* amorphous Al73La27 oxynitride with 17% N: r²SCAN+rVV10 (remark: a learned potential made the glass) average Al Born effective charge Z* 2.64 e, average La Born effective charge Z* 3.98 e, average N Born effective charge Z* -2.41 e, average O Born effective charge Z* -2.12 e
* non-crystalline Ba$_{15.4}$Hf$_{11.5}$Zr$_{11.5}$O$_{61.5}$: r²SCAN+rVV10 (remark: a learned potential made the glass) average Ba Born effective charge Z* 2.75 e, average Hf Born effective charge Z* 4.54 e, average O Born effective charge Z* -2.40 e, average Zr Born effective charge Z* 4.62 e
* non-crystalline Al$_{20.6}$Hf$_{14.3}$Ti$_{1.8}$O$_{63.2}$: r²SCAN+rVV10 (remark: a learned potential made the glass) average Al Born effective charge Z* 2.95 e, average Hf Born effective charge Z* 4.75 e, average O Born effective charge Z* -2.16 e, average Ti Born effective charge Z* 4.27 e
* non-crystalline Ta$_{22.4}$Al$_{8.7}$O$_{68.9}$: r²SCAN+rVV10 (remark: a learned potential made the glass) average Al Born effective charge Z* 3.26 e, average O Born effective charge Z* -2.29 e, average Ta Born effective charge Z* 5.78 e